First-principles data

With PET-MAD-S 1.6 (machine-learned potential), we obtain for Ge3SeS2 (Ima2) (remark: doubtful: it includes the strain energy of another functional's geometry) a mixing enthalpy with respect to Amm2 GeS and Amm2 GeSe of 2.247 meV/atom.